DFT results

- (111)-oriented Si slab with one Si-H bond per top atom, to which 2.6 HCl per nm² is then added, recoil ejection of H from the surface, H recoil perpendicular to and away from the surface, site 0.70 Å below the outermost atom, 1 H–Si surface bond, cell area 1.15 nm², 0 K: r2SCAN+rVV10 on r2SCAN geometries (remark: the same calculation in r2SCAN missed its lab check on differences between elements' cohesive energies) single-point removal energy of neutral H with no geometry optimization 3.62 eV